With r2SCAN meta-GGA, we obtain for Fe5CoRh2 (space group I4/mmm) (-1.5% biaxial strain in the (001) plane) a volume of 12.4 Å^3/atom.
Calculations on Ag1 Cu1 F8 Ti1 (space group P3m1, trigonal) (at 4 GPa) with BEEF-vdW (remark: doubtful) yield a density of states within about 0.4 eV of the Fermi energy of 0.528 states/eV per atom and a maximum spin magnetic moment on a single atom of 0.329 μ_B.
Calculations on Co5 Ge3 (space group Cmmm, orthorhombic) (-1.2% biaxial strain in the (010) plane) with DFT (PBEsol) yield a volume of 11.1 Å^3/atom.
Calculations on C16H4Cl4Bi4 (space group P-1) with r2SCAN+D3(BJ) yield a volume of 17.0 Å^3/atom.